{"formula": "Ni4TaNb3Sb4O24", "sg": "P2", "xc": "r2SCAN+U", "largest site-resolved magnetic moment [Bohr magnetons]": 1.71}
{"formula": "MgBe2S3", "sg": "Cmc21", "xc": "HSE06", "magnetization M [Bohr magnetons per atom]": 0.00}
{"formula": "calcite-type InBO3", "sg": "R-3c", "xc": "r²SCAN", "theoretical density [g/cm3]": 5.49, "crystal binding energy relative to isolated atoms [eV atom⁻¹]": 5.71}
{"formula": "SrIr2O4", "sg": "P21/m", "case": "(10-2) face", "xc": "r²SCAN", "γ_surf [J/m2]": 1.03}
{"formula": "CsCu4S3", "sg": "P4/mmm", "case": "(102) face", "xc": "r2SCAN+rVV10", "γ_surf [J/m2]": 0.41}
{"formula": "Mg6SnO3", "sg": "P-3m1", "case": "(01-15) face", "xc": "r²SCAN", "E_vac − EF [eV]": 3.12}
{"formula": "LiBe3NOF8", "sg": "R3", "xc": "HSE06+D3", "mean atomic volume [Å3/atom]": 15.6}
{"formula": "Ta9Nb4O10", "sg": "P4/mmm", "xc": "r²SCAN", "G [GPa]": 113, "Young's modulus [GPa]": 295}
{"formula": "TlPb4LaSe6", "sg": "I41/amd", "case": "temperature: 600, bands: hse06, carriers: holes, doping: 19", "xc": "strained cells' levels (r2SCAN, without spin-orbit coupling)", "deformation potential E_def of the valence band [eV]": 2.8}
{"formula": "TiO2-OI", "sg": "Pbca", "xc": "HSE06, of the electrons alone, at long wavelengths", "optical anisotropy Δn": 0.060, "refractive index": 2.502, "lab value": "size of the birefringence 0.122 (brookite, single crystal, at 589 nm), refractive index 2.6 (brookite, at 500 nm)"}
{"formula": "rocksalt YN", "xc": "Boltzmann equation in r2SCAN", "fraction of the phonon thermal conductivity carried by interband tunneling at room temperature (r2SCAN BTE) [%]": 0.74, "ratio of κL in the most conductive direction to that in the least conductive at room temperature (Boltzmann transport, r²SCAN)": 1.00, "lowest principal lattice thermal conductivity at room temperature from the phonon Boltzmann equation with r2SCAN force constants [W m⁻¹ K⁻¹]": 21.22, "average phonon broadening relative to mode frequency at room temperature from the BTE with the r2SCAN functional [%]": 1.77, "mean phonon thermal conductivity at room temperature calculated with the r2SCAN functional [W m⁻¹ K⁻¹]": 21.2}
{"formula": "Ac5HgCI", "sg": "I4mm", "xc": "r²SCAN", "theoretical density [g/cm3]": 8.51, "energy above the convex hull of competing phases [meV per atom]": 163, "crystal binding energy relative to isolated atoms [eV atom⁻¹]": 3.76, "Fermi-level density of states [per eV per atom]": 0.73}
{"formula": "CuMgCdInTe4", "sg": "I-4", "xc": "r2SCAN+rVV10", "G [GPa]": 17, "Young's modulus [GPa]": 44}
{"formula": "ThOs4As9P3", "sg": "R3", "xc": "r²SCAN", "mean atomic volume [Å3/atom]": 17.8}
{"formula": "Zr4O5N2", "sg": "I4cm", "xc": "HSE06", "magnetization M [Bohr magnetons per atom]": 0.00}
{"formula": "PbBi3Sb6", "sg": "R3m", "xc": "r2SCAN+rVV10, from the Fermi surface", "average plasma frequency ωp [eV]": 3.32}
{"formula": "alpha-Fe2O3", "sg": "R-3c", "case": "double counting: following, bands: pbesol, kelvin: 600, wavelength: 633", "xc": "PBEsol+DMFT at 600 K with no U on the anions", "energy gap of the paramagnetic state in the DFT+DMFT calculation of optical properties [eV]": 2.7, "DMFT reflectance at 633 nm [%]": 11, "α(633 nm) from DMFT [per μm]": 0.0, "optical absorption edge of the insulator at α = 5 μm⁻¹ from dynamical mean-field theory [eV]": 3.2, "share of incident solar energy absorbed by a 200 nm thin film in DMFT [%]": 7, "lab value": "Fe2O3 (α, corundum type, R-3c): band gap 2.1 eV"}
{"formula": "Hf5O2S8", "sg": "C2/m", "xc": "r2SCAN+rVV10", "mean atomic volume [Å3/atom]": 20.5}
{"formula": "Ba16Ga8TaNb7O48", "sg": "I4mm", "xc": "r²SCAN", "G [GPa]": 90, "Young's modulus [GPa]": 230}
{"formula": "Os3Al2Ge3", "sg": "P-4n2", "xc": "r²SCAN", "theoretical density [g/cm3]": 11.74, "energy above the convex hull of competing phases [meV per atom]": 39, "crystal binding energy relative to isolated atoms [eV atom⁻¹]": 5.63}
{"formula": "Sr2LaGaV2O9", "sg": "C2", "xc": "r2SCANh", "remark": "the magnetic order is undecided", "magnetization M [Bohr magnetons per atom]": 0.13}
{"formula": "NH4Ga4F12", "sg": "I-43m", "xc": "r²SCAN", "width of the transparency window above the lowest plasmon [eV]": 7.59, "spectral width of the hyperbolic region [eV]": 0.00, "CIELAB chroma C*ab": 95, "lightness index L*": 47, "color coordinate a*": 55, "CIE b*": 78}
{"formula": "BaO3", "sg": "Aea2", "xc": "DD-RSH-CAM with spin-orbit coupling", "calculated band-gap energy [eV]": 7.07}
{"formula": "Sr2Br3F13", "sg": "P-1", "case": "(100) surface", "xc": "r²SCAN", "ionisation energy [eV]": 7.68}